Crystal & Space group & Method & E$_f$ [eV per atom] \\
\hline
CaLa$_3$Se$_4$ & Cmmm & SevenNet-0 (machine-learned potential) & -2.0 \\
Cr$_8$Ni & I4/mmm & r2SCAN+rVV10 & 0.3 \\